Calculated properties

NTiZr [Pmmn], substitutional hafnium on the zirconium site, with 12.5% hafnium by r2SCAN+SOC -> density of states within about 0.4 eV of the Fermi level 0.656 states/eV per atom
GaPtSi [F-43m] by MS-PBEl (remark: doubtful) -> density of states within about 0.4 eV of the Fermi level 0.381 states/eV per atom
AsAuPd5 [P4/mmm], neutral arsenic vacancy, 28-atom simulation cell by r2SCAN+SOC -> density of states within about 0.4 eV of the Fermi level 0.697 states/eV per atom
BiC2GeTi4 [P-6m2] by revTPSS -> density of states within about 0.4 eV of the Fermi level 0.604 states/eV per atom